{"formula": "HfV", "sg": "P-6m2", "xc": "PBEsol", "energy of formation [eV per atom]": 0.4}